| crystal | system | theory | a-axis length [Å] | average nearest-neighbor distance [Å] | separation of the outermost nuclei along the surface normal [Å] | distance between the centres of the two layers [Å] |
|---|---|---|---|---|---|---|
| CaCl2 | sheet, two layers, parallel, Cl over Cl | PBE+D3(BJ) | 4.066 | 2.742 | 9.334 | 6.495 |